With r²SCAN+rVV10 with HSE06 band edges, we obtain for the point defect Sn_Te in rhombohedral GeTe (remark: this method missed its lab check) a highest thermodynamically stable charge state of 0.00 e and a lowest stable defect charge state of -2 e.

Calculations on the point defect K_Ge in zinc-blende GeSi with DD-RSH-CAM (remark: a further charge may be stable) yield a highest thermodynamically stable charge state of 0.00 e.

With HSE06 hybrid DFT, we obtain for the point defect Br_N in beta-Si₃N₄ (Wyckoff position 2c, coordinated by 3 Si at an average distance of 1.73 Å) (remark: a further charge may be stable) a highest thermodynamically stable charge state of 2 e and a lowest stable defect charge state of 0.00 e.

Calculations on Y on Mo's site in 2H-MoS2 in P63/mmc with r²SCAN+rVV10 with HSE06 band edges (remark: this method missed its lab check) yield a highest thermodynamically stable charge state of 0.00 e.